Simulation summary

When Zn2Ge3O8 (100) (space group No. 12) (thickness t = 14.4 Å) is calculated with HISS, the conduction band minimum below the vacuum level is 2.5 eV.

When GaAg3Sr (100) (space group No. 107) (thickness t = 7.0 Å) is calculated with HISS, the E_vac − E_F is 3.7 eV.